Calculated properties

[r²SCAN+rVV10] m-ZrO2(-111) hydroxylated with 4.5 bridging OH nm⁻², tricarbonyl(2,3-dimethylbutadiene)ruthenium adsorbed, 1.33 nm² periodic slab model: shortest distance from the molecule's H to the surface's Zr = 2.51 Å, sum of the Bader net atomic charges over the adsorbed molecule = 0.00 e